Simulation summary

Formula	Space group	Case	Functional	Remark	Result
tetragonal Al4Pd5Ta	P4/mmm	-	PET-OMat-S (machine-learned potential)	-	lowest ω_opt(Γ) (< 0 if imaginary) 54.94 1/cm
trigonal WCrInScO8	P3m1	-	SCAN	-	computed band-gap energy 2.57 eV
cubic PtSbS	P2_13	neutral Sb-site vacancy (VSb), cell size N_atoms = 24	TM	-	electronic density of states near the Fermi level (within about 0.4 eV) 0.462 states/eV per atom
tetragonal ScY2Ge2	P4/mbm	(100) slab, 3.6 Å thick	r2SCAN+SOC	-	electronic density of states near the Fermi level (within about 0.2 eV) 1.452 states/eV per atom
tetragonal Nb5Se4	I4/m	(001) slab, 5.1 Å thick	r²SCAN	-	workfunction 3.82 eV
hexagonal Hf2GeSb	P6_3/mmc	neutral Sb antisite on the Ge site (SbGe), cell size N_atoms = 32	TM	-	electronic density of states near the Fermi level (within about 0.4 eV) 0.452 states/eV per atom
tetragonal WV2HfN2	P4mm	(110) slab, 8.7 Å thick	r²SCAN	-	computed band-gap energy 0.00 eV
tetragonal InPt2MgBa	I-4m2	-	r²SCAN	-	unit cell dimension a 4.426 Å; unit-cell parameter c 11.96 Å
tetragonal Ga2Zn2Y	P4/nmm	(100) slab, 4.1 Å thick	GGA-PBEsol	-	surface energy γ 1.21 J m-2
orthorhombic AlRbS2	Ama2	-	GGA-PBEsol	-	conduction-band effective mass 0.37 m_e
zinc-blende Si0.5Ge0.5	-	Cu replacing Si (CuSi), 1 out of 27	r²SCAN	doubtful	energy of substitution 1.53 eV
VSe2H	R3m	sheet, 1 layer	HSE06+D3(BJ)	-	electron affinity χ 4.02 eV